amorphous In-Zn-O with In:Zn = 2:1, O atom (bonded to 3 In; to 3 In and 1 Zn without the defect; 3.33 Å from the defect) at interstitial H (charge -1; as H on metal; nearest metals Zn at 1.6 Å, Zn at 2.4 Å, In at 2.7 Å, In at 3.3 Å and In at 3.4 Å) | r2SCAN (remark: such values missed their lab check; a learned potential made the glass; usually not the lowest form at this charge; the sign means little, as η is near 1) | ¹⁷O QCC (C_Q) -3.62 MHz | EFG asymmetry parameter η 0.94
amorphous oxide with a metal composition of In:Ga:Zn = 1:4:1, O atom (bonded to 2 Ga and 1 Zn; 3.55 Å from the defect) at interstitial H (charge +1; as a hydroxyl; nearest metals Ga at 2.3 Å, Zn at 2.3 Å, Ga at 2.4 Å, Ga at 2.5 Å and In at 2.8 Å) | LAK on r²SCAN geometries (remark: such values missed their lab check; a learned potential made the glass; the sign means little, as η is near 1) | ¹⁷O QCC (C_Q) 5.31 MHz
amorphous In-Zn-O with In:Zn = 1:2, O atom (bonded to 2 In and 2 Zn at 2.07 to 2.17 Å), defect-free, melt-quenched sample 7 | HSE06 on r²SCAN geometries (remark: such values missed their lab check; a learned potential made the glass) | ¹⁷O QCC (C_Q) 2.60 MHz
amorphous In-Zn oxide (In:Zn = 5:1), O atom (bonded to 3 In and 1 Zn; 2.99 Å from the defect) at an O vacancy holding one H (charge +1; as H on metal; the missing O was bonded to 4 In; nearest metals In at 2.0 Å, In at 2.4 Å, In at 2.5 Å, In at 2.7 Å and Zn at 3.1 Å) | HSE06 on r²SCAN geometries (remark: such values missed their lab check; a learned potential made the glass) | ¹⁷O QCC (C_Q) 2.16 MHz